When the gas-phase reaction HfI4 + Si(CH3)(OSiH3)3 → Hf(CH3)I3 + SiI(OSiH3)3 (second reactant: a molecular model of a methyl; surface modeled: a low-k organosilicate) is calculated with transition-state theory with Eckart tunneling on PBE0-D3(BJ)//ωB97X-D3(BJ) (remark: not checked against measurements; another of the model's groups binds in the highest saddle, which may lie too low), the log₁₀ of the rate coefficient in cm³ molecule⁻¹ s⁻¹ at 100 °C in the high-pressure limit is -35.6, the log₁₀ of the rate coefficient in cm³ molecule⁻¹ s⁻¹ at 200 °C in the high-pressure limit is -31.6, the log₁₀ of the rate coefficient in cm³ molecule⁻¹ s⁻¹ at 300 °C in the high-pressure limit is -28.9 and the log₁₀ of the rate coefficient in cm³ molecule⁻¹ s⁻¹ at 400 °C in the high-pressure limit is -27.0. When the gas-phase silylation MoO2Br2 + SiH2Cl2 → MoO2(SiHCl2)Br + HBr is calculated with transition-state theory with Eckart tunneling on PW6B95-D3(BJ)//ωB97X-D3(BJ) (remark: not checked against measurements), the log₁₀ of the rate coefficient in cm³ molecule⁻¹ s⁻¹ at 100 °C in the high-pressure limit is -37.0, the log₁₀ of the rate coefficient in cm³ molecule⁻¹ s⁻¹ at 200 °C in the high-pressure limit is -32.2, the log₁₀ of the rate coefficient in cm³ molecule⁻¹ s⁻¹ at 300 °C in the high-pressure limit is -29.1 and the log₁₀ of the rate coefficient in cm³ molecule⁻¹ s⁻¹ at 400 °C in the high-pressure limit is -26.8. When the gas-phase reaction MoO2Br2 + SiH(NH2)3 → MoH(O)(OSi(NH2)3)Br2 (second reactant: a molecular model of a hydride on nitride; surface modeled: silicon nitride) is calculated with transition-state theory with Eckart tunneling on ωB97M-V//ωB97X-D3(BJ) (ωB97X-V for some structures) (remark: not checked against measurements; another of the model's groups binds in the highest saddle, which may lie too low), the log₁₀ of the rate coefficient in cm³ molecule⁻¹ s⁻¹ at 100 °C in the high-pressure limit is -19.4, the log₁₀ of the rate coefficient in cm³ molecule⁻¹ s⁻¹ at 200 °C in the high-pressure limit is -18.8, the log₁₀ of the rate coefficient in cm³ molecule⁻¹ s⁻¹ at 300 °C in the high-pressure limit is -18.3 and the log₁₀ of the rate coefficient in cm³ molecule⁻¹ s⁻¹ at 400 °C in the high-pressure limit is -18.0. We ran transition-state theory with Eckart tunneling on PW6B95-D3(BJ)//ωB97X-D3(BJ) (ωB97X-V for some structures) on the gas-phase oxidative addition MoCp(CO)(NO) + NH3 → MoH(NH2)Cp(CO)(NO) (remark: the same calculation in ωB97M-V missed its lab check on rates; may be far slower at low pressure; the pair may be trapped as a complex) and found that its log₁₀ of the rate coefficient in cm³ molecule⁻¹ s⁻¹ at 100 °C in the high-pressure limit is -15.7, its log₁₀ of the rate coefficient in cm³ molecule⁻¹ s⁻¹ at 200 °C in the high-pressure limit is -15.3, its log₁₀ of the rate coefficient in cm³ molecule⁻¹ s⁻¹ at 300 °C in the high-pressure limit is -14.9 and its log₁₀ of the rate coefficient in cm³ molecule⁻¹ s⁻¹ at 400 °C in the high-pressure limit is -14.7. We ran transition-state theory with Eckart tunneling on ωB97M-V//ωB97X-D3(BJ) on the gas-phase ligand exchange Ti(CH3)Cl3 + Si2H6 → TiH(CH3)Cl2 + SiH3SiH2Cl (remark: not checked against measurements) and found that its log₁₀ of the rate coefficient in cm³ molecule⁻¹ s⁻¹ at 100 °C in the high-pressure limit is -30.9, its log₁₀ of the rate coefficient in cm³ molecule⁻¹ s⁻¹ at 200 °C in the high-pressure limit is -27.4, its log₁₀ of the rate coefficient in cm³ molecule⁻¹ s⁻¹ at 300 °C in the high-pressure limit is -25.2 and its log₁₀ of the rate coefficient in cm³ molecule⁻¹ s⁻¹ at 400 °C in the high-pressure limit is -23.6. When the gas-phase ligand-exchange reaction WO2Cl2 + Si2H6 → WH(O)2Cl + SiH3SiH2Cl is calculated with transition-state theory with Eckart tunneling on PBE0-D3(BJ)//ωB97X-D3(BJ) (remark: not checked against measurements), the log₁₀ of the rate coefficient in cm³ molecule⁻¹ s⁻¹ at 100 °C in the high-pressure limit is -27.9, the log₁₀ of the rate coefficient in cm³ molecule⁻¹ s⁻¹ at 200 °C in the high-pressure limit is -25.1, the log₁₀ of the rate coefficient in cm³ molecule⁻¹ s⁻¹ at 300 °C in the high-pressure limit is -23.2 and the log₁₀ of the rate coefficient in cm³ molecule⁻¹ s⁻¹ at 400 °C in the high-pressure limit is -21.9. When the gas-phase abstraction IrCl3 + CH3 → IrCl2 + CH3Cl is calculated with transition-state theory with Eckart tunneling on r2SCAN-D4//ωB97X-D3(BJ) (remark: not checked against measurements; overstated, as the saddle lies below the reactants; strong spin-orbit coupling is left out), the log₁₀ of the rate coefficient in cm³ molecule⁻¹ s⁻¹ at 100 °C in the high-pressure limit is -15.3, the log₁₀ of the rate coefficient in cm³ molecule⁻¹ s⁻¹ at 200 °C in the high-pressure limit is -14.9, the log₁₀ of the rate coefficient in cm³ molecule⁻¹ s⁻¹ at 300 °C in the high-pressure limit is -14.7 and the log₁₀ of the rate coefficient in cm³ molecule⁻¹ s⁻¹ at 400 °C in the high-pressure limit is -14.5. When vapor-phase SiH4 addition to WO2Cl2 producing W(SiH3O)(OH)Cl2 is calculated with transition-state theory with Eckart tunneling on PW6B95-D3(BJ)//ωB97X-D3(BJ) (remark: not checked against measurements; needs a change of spin, so may be far slower; may be far slower at low pressure; a path in another spin may be far faster; strong spin-orbit coupling is left out), the log10 k (k in cm³ molecule⁻¹ s⁻¹, 100 °C, singlet path, high-pressure limit) is -41.0, the log10 k (k in cm³ molecule⁻¹ s⁻¹, 200 °C, singlet path, high-pressure limit) is -35.3, the log10 k (k in cm³ molecule⁻¹ s⁻¹, 300 °C, singlet path, high-pressure limit) is -31.5 and the log10 k (k in cm³ molecule⁻¹ s⁻¹, 400 °C, singlet path, high-pressure limit) is -28.8. When the gas-phase silylation RuCp2 + SiH4 → Ru(SiH3)Cp + CpH is calculated with transition-state theory with Eckart tunneling on ωB97M-V//ωB97X-D3(BJ) (remark: not checked against measurements; in ωB97M-V at 300 °C it's limited by the products' separation, so only an upper bound), the log₁₀ of the rate coefficient in cm³ molecule⁻¹ s⁻¹ at 100 °C in the high-pressure limit is -51.5, the log₁₀ of the rate coefficient in cm³ molecule⁻¹ s⁻¹ at 200 °C in the high-pressure limit is -41.7, the log₁₀ of the rate coefficient in cm³ molecule⁻¹ s⁻¹ at 300 °C in the high-pressure limit is -35.3 and the log₁₀ of the rate coefficient in cm³ molecule⁻¹ s⁻¹ at 400 °C in the high-pressure limit is -30.9. When the gas-phase ligand exchange MoF6 + BCl3 → MoClF5 + BCl2F is calculated with transition-state theory with Eckart tunneling on r2SCAN-D4//ωB97X-D3(BJ) (remark: not checked against measurements), the log₁₀ of the rate coefficient in cm³ molecule⁻¹ s⁻¹ at 100 °C in the high-pressure limit is -23.3, the log₁₀ of the rate coefficient in cm³ molecule⁻¹ s⁻¹ at 200 °C in the high-pressure limit is -21.4, the log₁₀ of the rate coefficient in cm³ molecule⁻¹ s⁻¹ at 300 °C in the high-pressure limit is -20.1 and the log₁₀ of the rate coefficient in cm³ molecule⁻¹ s⁻¹ at 400 °C in the high-pressure limit is -19.2. When the gas-phase reaction of PtCl2(CO)2 with CH3OH giving the oxidative-addition product PtH(CH3O)Cl2(CO)2 is calculated with transition-state theory with Eckart tunneling on PW6B95-D3(BJ)//ωB97X-D3(BJ) (remark: the same calculation in ωB97M-V missed its lab check on rates; may be far slower at low pressure), the log₁₀ of the rate coefficient in cm³ molecule⁻¹ s⁻¹ at 100 °C in the high-pressure limit is -51.5, the log₁₀ of the rate coefficient in cm³ molecule⁻¹ s⁻¹ at 200 °C in the high-pressure limit is -43.7, the log₁₀ of the rate coefficient in cm³ molecule⁻¹ s⁻¹ at 300 °C in the high-pressure limit is -38.6 and the log₁₀ of the rate coefficient in cm³ molecule⁻¹ s⁻¹ at 400 °C in the high-pressure limit is -35.0. When the gas-phase reaction Hf(CH3)2Cp2 + Si(OH)(CH3)(OSiH3)2 → Hf(OSi(CH3)(OSiH3)2)(CH3)2Cp + CpH (second reactant: a molecular model of a silanol beside a methyl; surface modeled: a low-k organosilicate) is calculated with transition-state theory with Eckart tunneling on PBE0-D3(BJ)//ωB97X-D3(BJ) (remark: not checked against measurements; part of the path wasn't followed, so the barrier may be higher), the log₁₀ of the rate coefficient in cm³ molecule⁻¹ s⁻¹ at 100 °C in the high-pressure limit is -23.7, the log₁₀ of the rate coefficient in cm³ molecule⁻¹ s⁻¹ at 200 °C in the high-pressure limit is -22.4, the log₁₀ of the rate coefficient in cm³ molecule⁻¹ s⁻¹ at 300 °C in the high-pressure limit is -21.5 and the log₁₀ of the rate coefficient in cm³ molecule⁻¹ s⁻¹ at 400 °C in the high-pressure limit is -20.8. When the protolytic elimination of HCl from WOCl4 + HI to form WOCl3I in the gas phase is calculated with transition-state theory with Eckart tunneling on ωB97M-V//ωB97X-D3(BJ) (remark: this method missed its lab check on rates), the log₁₀ of the rate coefficient in cm³ molecule⁻¹ s⁻¹ at 100 °C in the high-pressure limit is -21.1, the log₁₀ of the rate coefficient in cm³ molecule⁻¹ s⁻¹ at 200 °C in the high-pressure limit is -19.5, the log₁₀ of the rate coefficient in cm³ molecule⁻¹ s⁻¹ at 300 °C in the high-pressure limit is -18.4 and the log₁₀ of the rate coefficient in cm³ molecule⁻¹ s⁻¹ at 400 °C in the high-pressure limit is -17.5. When the gas-phase reaction of W(CO)5 with Si2H6 giving the oxidative-addition product W(SiH3)2(CO)5 is calculated with transition-state theory with Eckart tunneling on r2SCAN-D4//ωB97X-D3(BJ) (ωB97X-V for some structures) (remark: the same calculation in ωB97M-V missed its lab check on rates; overstated, as the saddle lies below the reactants; may be far slower at low pressure), the log₁₀ of the rate coefficient in cm³ molecule⁻¹ s⁻¹ at 100 °C in the high-pressure limit is -12.0, the log₁₀ of the rate coefficient in cm³ molecule⁻¹ s⁻¹ at 200 °C in the high-pressure limit is -12.4, the log₁₀ of the rate coefficient in cm³ molecule⁻¹ s⁻¹ at 300 °C in the high-pressure limit is -12.7 and the log₁₀ of the rate coefficient in cm³ molecule⁻¹ s⁻¹ at 400 °C in the high-pressure limit is -12.9. We ran transition-state theory with Eckart tunneling on r2SCAN-D4//ωB97X-D3(BJ) on the gas-phase ligand-exchange reaction InCl3 + Al(C2H5)3 → In(C2H5)Cl2 + Al(C2H5)2Cl (remark: not checked against measurements; in ωB97M-V at 300 °C it's limited by collisions, so only an upper bound; part of the path wasn't followed, so the barrier may be higher; overstated, as the saddle lies below the reactants) and found that its log₁₀ of the rate coefficient in cm³ molecule⁻¹ s⁻¹ at 100 °C in the high-pressure limit is -9.6, its log₁₀ of the rate coefficient in cm³ molecule⁻¹ s⁻¹ at 200 °C in the high-pressure limit is -9.5, its log₁₀ of the rate coefficient in cm³ molecule⁻¹ s⁻¹ at 300 °C in the high-pressure limit is -9.5 and its log₁₀ of the rate coefficient in cm³ molecule⁻¹ s⁻¹ at 400 °C in the high-pressure limit is -9.5. When the gas-phase reaction HCl + Si(OH)(OSiH3)3 → H2O + SiCl(OSiH3)3 (second reactant: a molecular model of a lone silanol; surface modeled: silica) is calculated with transition-state theory with Eckart tunneling on PW6B95-D3(BJ)//ωB97X-D3(BJ) (remark: not checked against measurements), the log₁₀ of the rate coefficient in cm³ molecule⁻¹ s⁻¹ at 100 °C in the high-pressure limit is -26.4, the log₁₀ of the rate coefficient in cm³ molecule⁻¹ s⁻¹ at 200 °C in the high-pressure limit is -23.9, the log₁₀ of the rate coefficient in cm³ molecule⁻¹ s⁻¹ at 300 °C in the high-pressure limit is -22.2 and the log₁₀ of the rate coefficient in cm³ molecule⁻¹ s⁻¹ at 400 °C in the high-pressure limit is -21.0.